Computed values

With DFT-r2SCAN, we obtain for a Ga atom (bonded to 5 O; 2.60 Å from the defect) at interstitial H (charge +1; as a hydroxyl; nearest metals Ga at 2.3 Å, Ga at 2.4 Å, Ga at 2.6 Å, Zn at 2.6 Å and Zn at 3.0 Å) in amorphous oxide of Ga and Zn in the atomic ratio 2:1 (remark: not checked against measurements; a learned potential made the glass; without the cell's charged background, about 0.2 eV higher per unit of positive charge; with the core hole its sign may differ) a Ga 1s binding energy shift without final-state effects, relative to the Ga average in the defect-free film of 0.26 eV and a defect-induced initial-state shift in the Ga 1s binding energy of the same atom of 0.30 eV.
With optB86b-vdW, we obtain for a bilayer of GaSe-type Ga2SSe (S-Ga-Ga-Se from the bottom) on GaSe in AbbA CbbC stacking (sites labeled bottom to top, uppercase for anions and lowercase for cations, strained to the same lattice parameter) (remark: not checked against measurements; sensitive to the choice of valence shells) a stacking energy relative to AbbA BaaB of -3.38 meV per unit cell and a distance from the top atomic plane of the lower layer to the bottom atomic plane of the upper layer of 3.124 Å.